Calculated properties

TASK run on interstitial O near the interface of SiO2 on Si3N4, 5.5 Å into the amorphous SiO2 from interface 1, bonded to 2 Si at charge 0, bonded to 2 Si at charge -2 (remark: one site in one model; a metastable level in HSE06; not converged with the cell's size; its depth differs with its charge; the same calculation in HSE06 missed its lab check) finished: (-1/-2) charge transition level above the a-Si3N4 VBM = 1.04 eV
PBE0-D3(BJ)/SMD//B3LYP-D4 with no outer waters run on the aqueous equilibrium [Co(H2O)6]³⁺ + C3H3N2⁻ ⇌ [Co(C3H3N2)(H2O)5]²⁺ + H2O, ligand, in any protonation state: imidazole (remark: the same calculation in ωB97M-V/SMD missed its lab check; the method's mean absolute error on like measurements is 8.8 log units; a ligand is largely a radical, so the oxidation state is only formal) finished: log10 of the complex formation constant at 25 °C = 40.6
rev-vdW-DF2 run on N2H4 adsorbed on the Ru(0001) surface with 1.9 preadsorbed Cp ligands per nm², surface cell area 1.59 nm² finished: q_Bader(ads) = 0.12 e, ΔΦ_ads = -0.52 eV, highest harmonic vibrational frequency of the adsorbate = 3344 cm-1
DFT (PBEsol) run on H-terminated Si(110) (apart from the reaction site), band of the wag of SiH2 bonded to two Si (one mode per cell) at the reacting site before the step Si2H5* → SiH* + SiH4(g) (at two bonded surface atoms (Si-Si2H5 and Si-H)), cell area 1.3 nm² finished: ω_harm = 649 cm-1
rev-vdW-DF2 run on CHNH(a) → CH(a) + NH(a) at the Si-terminated Mo5Si3(110) surface (remark: this method missed its lab check) finished: E_TS − E_IS, with the adsorbed reactant as initial state = 0.99 eV
B2GP-PLYP-D3(BJ)//ωB97X-D3(BJ) run on gas-phase ion-pair formation e⁻ + AsH(iPr) → As(iPr)⁺ + H⁻ + e⁻ (remark: not checked against measurements) finished: thermodynamic threshold (T = 0 K) = 10.25 eV
DFT (r2SCAN) run on tantalum heminitride [P-31m], substitutional Ni impurity at the Ta site (remark: not checked against measurements) finished: heat of solution of nickel (references: bulk Ni and bulk Ta) = 2.30 eV
rev-vdW-DF2 run on Ge(100)-(2×1)-H phase with all dimers doubly occupied as H–Ge–Ge–H, band of the symmetric Si-C stretch of CH3 bonded to Si (one mode per cell) at the reacting site after the step Ge-H* + SiMe3(NMe2) → Ge-SiMe3* + HNMe2, cell area 1.3 nm² (remark: the product may have lower forms) finished: ω_harm = 602 cm-1
LAK on r²SCAN geometries run on non-crystalline InGaZnO4, O atom (bonded to 3 In and 1 Ga; 3.65 Å from the defect) at an O vacancy holding one H (charge +1; as H on metal; the missing O was bonded to 2 In and 2 Zn; nearest metals In at 2.0 Å, Zn at 2.2 Å, Zn at 2.2 Å, In at 2.6 Å and Zn at 3.2 Å) (remark: such values missed their lab check; a learned potential made the glass) finished: ¹⁷O C_Q = -4.12 MHz
PBE0-D3(BJ)//ωB97X-D3(BJ) run on electron-induced loss of a singly charged chlorine cation from gas-phase Zr(GeH3)Cl3 leaving neutral Zr(GeH3)Cl2 and 2 free electrons (remark: not checked against measurements) finished: thermodynamic threshold (T = 0 K) = 18.05 eV
ωB97M-V//ωB97X-D3(BJ) run on the gas-phase dissociation i-C3F7OCH3⁻ (in loosely held pieces) → CH3OC(CF3)2⁻ + F, parent molecule: heptafluoroisopropyl methyl ether (remark: not checked against measurements) finished: ΔE_diss(0 K) = 3.18 eV
r²SCAN+rVV10 run on MoO2Cl2 on pristine TiN(111) with an outermost Ti layer, non-dissociative adsorption, θ = 1.08 nm⁻² (remark: partly dissociated, with a bond stretched by over 18%; the slab's magnetism is unchecked; the slab's magnetism is probably much exaggerated; at best metastable, as a reacted form is lower in r2SCAN+rVV10) finished: closest bonding distance of adsorbate Cl to surface Ti = 2.52 Å, closest bonding distance of adsorbate Mo to surface Ti = 2.45 Å, closest bonding distance of adsorbate O to surface Ti = 2.00 Å, largest Δd(Mo-Cl) on adsorption = 0.451 Å, largest Δd(Mo-O) on adsorption = 0.421 Å
DFT (r2SCAN) run on niobium monoarsenide [I41md], freestanding 0.69 nm (100) film, slab of 4 atomic layers, ordered H adlayer (2.4 atoms/nm²) on the top surface (remark: not checked against measurements) finished: hydrogen adsorption energy ΔE_ads per adatom (referenced to ½ H2, negative if favorable, without zero-point correction) = -1.32 eV
scalar-relativistic LDA run on Br + Sr system (two neutral atoms in free space), energies in the center-of-mass system, classical scattering by the repulsive branch of the lowest state identified (remark: not checked against measurements) finished: transport cross section at 100 eV = 4.92 Å², transport cross section at 300 eV = 2.92 Å², transport cross section at 1000 eV = 1.51 Å², transport cross section at 3000 eV = 0.796 Å²
RPBE run on H interstitial at the Σ5 (210)/[001] symmetric tilt GB in Cu3Au-type Al3Sc, one impurity atom per 1.12 nm² (remark: not checked against measurements) finished: free-surface minus interface segregation energy per solute atom (Rice-Wang, negative = embrittling), with the solute at its as-cleaved surface site = -0.53 eV
binary-encounter-Bethe (BEB) theory on Hartree-Fock orbitals with an ωB97M-V threshold run on gaseous Zr(NMe2)(OH)3, name: (dimethylamido)trihydroxozirconium (remark: not checked against measurements; Hartree-Fock's electronic state may differ from DFT's) finished: total electron-impact ionization cross section at 10 eV = 0.388 Å², total electron-impact ionization cross section at 12 eV = 0.759 Å², total electron-impact ionization cross section at 15 eV = 2.00 Å², total electron-impact ionization cross section at 20 eV = 5.36 Å², total electron-impact ionization cross section at 30 eV = 10.7 Å², total electron-impact ionization cross section at 50 eV = 15.4 Å²
r²SCAN-D4//ωB97X-D3(BJ) run on gas-phase dissociative ionization e⁻ + GeHMeCl → GeHCl + CH3⁺ + 2 e⁻ (remark: not checked against measurements) finished: thermodynamic threshold (T = 0 K) = 11.92 eV
r²SCAN-D4//ωB97X-D3(BJ) run on the gas-phase dissociative electron attachment e⁻ + YCl3(NH3) → YCl2(NH3) + Cl⁻ (remark: not checked against measurements) finished: thermodynamic threshold (T = 0 K) = 2.07 eV
rev-vdW-DF2 run on NH2/δ-Ni2Si(100) (Ni-terminated, axes b < a < c) finished: q_Bader(ads) = -0.62 e, ΔΦ upon adsorption (1 adsorbate per 1.05 nm²) = -0.47 eV, highest harmonic vibrational frequency of the adsorbate = 3454 cm-1
hybrid DFT (HSE06) run on amorphous indium gallium oxide with an atomic In:Ga ratio of 1:2, O vacancy holding two H (charge +1; as two H on metals; the missing O was bonded to 1 In and 2 Ga; nearest metals Ga at 1.8 Å, In at 2.4 Å, In at 3.1 Å, Ga at 3.3 Å and Ga at 3.4 Å) (remark: not checked against measurements; a learned potential made the glass) finished: energy relative to the average of the states with one more and one fewer electron (positive means this form is never stable) = 1.84 eV
RPBE on r²SCAN geometries run on columbium [Im-3m], In_Nb at the unstable stacking fault along the 1/2[1-11] slip path on (110) (remark: not checked against measurements) finished: E_seg at the site nearest the fault plane, negative for binding = 0.050 eV
r²SCAN+rVV10 run on monoclinic (P21/c) ZrO2 with Y on 12.5% of the cation sites and Nb on 12.5% of the cation sites, stress-free, one quasi-random Zr24Y4Nb4O64 cell (remark: not checked against measurements) finished: one third of the trace of the optical dielectric tensor = 4.98
PBEsol on r²SCAN+rVV10 geometries run on unsupported 8-cation-layer slab model of the (01-12) surface of α-Al2O3 (corundum, R-3c), indexing cell 4.8 Å × 4.8 Å × 13.0 Å, H2O uptake of 2 per 24 Å² per side (remark: not checked against measurements; sensitive to the arrangement of H) finished: vacuum-level difference ΔE_vac between the two sides (absolute value) = 0.01 eV
DFT (LDA) run on polar AbA BcB configuration of parallel bilayer WS2, sites labeled bottom to top, uppercase for anions, external vertical field D/ε0, upward taken as positive, frozen geometry, potential in the vacuum above minus that below, external linear potential removed (remark: not checked against measurements) finished: electrostatic potential jump at a displacement field of 2 V/nm = 1984.7 mV
ωB97X-D3(BJ) run on gaseous ZnHCl, name: chlorohydridozinc finished: zero point energy (ZPE) = 0.207 eV
PBEsol at r²SCAN's lattice run on β-trisilicon tetranitride, complex formed by a substitutional Al impurity at the Si site and a substitutional C impurity at the Si site, q = -1, point group Cs finished: defect bond length d_C-N (shortest) = 1.447 Å
DD-RSH-CAM run on indium monophosphide, Mo in an interstitial position (remark: a lower state may be missing; less sure for a partly filled d or f shell; this method missed its lab check) finished: transition level ε(2+/+) measured from the VBM = 0.50 eV, transition level ε(2+/+) measured down from the CBM = 0.95 eV
PBEsol on r²SCAN+rVV10 geometries run on lanthanum substituted on the hafnium site at the 180° domain wall on (010) in ferroelectric Pca2_1 Hf0.5Zr0.5O2, with the tetragonal pattern kept and the polar layers in register, cations ordered in planes that alternate along c, at -2% biaxial strain across the polar axis, charge -1, defect at (0, 0, 0) of the non-polar parent's cell, one defect per 53 Å² of wall (remark: not checked against measurements; the periodic cell distorts the wall's potential step; a lower state, in which the wall leaves or distant rows reverse, isn't counted; uncorrected for its images' field, which can attract the wall) finished: E_bind (defect–wall, positive when attractive) = 0.426 eV
ωB97M-V//r²SCAN+rVV10 run on hydroxylated m-ZrO2(001) (7.5 bridging OH nm⁻²), reaction O-H* + Ti(OiPr)4 → O-Ti(OiPr)3* + iPrOH (first ligand exchange), 1.07 nm² surface cell (remark: r2SCAN+rVV10 missed its lab check on barriers; crowded by its periodic images) finished: activation barrier from the adsorbed state = 0.25 eV, transition-state energy relative to the separated reactants = -2.36 eV, ΔE‡_rev (adsorbed products) = 0.02 eV
BEEF-vdW on rescaled rev-vdW-DF2 geometries run on Si in place of one Mo atom 4.4 Å below the Mo(110) surface (remark: the same calculation in rev-vdW-DF2 missed its lab check on pure metals) finished: substitutional formation energy E_form (Si supplied by solid silicon, Mo removed to solid molybdenum) = -0.46 eV
DFT (LDA) run on Ca-Sn co-doped wurtzite AlN with 8.33% Ca and 8.33% Sn on the cation sites, relaxed lattice parameters and positions (zero stress), one Al40Ca4Sn4N48 SQS, no configurational averaging finished: ε_⊥(0) relative to c at fixed strain = 8.93, static dielectric constant parallel to c at constant strain, ε_∥^S = 10.79
HISS run on monoclinic HfO2 [P21/c], Pb on Hf's site, net spin 1 μB at charge +1 and 0 μB at charge 0 (remark: such values missed their lab check) finished: vertical PL energy, conduction band electron captured by the defect at q = +1 = 4.45 eV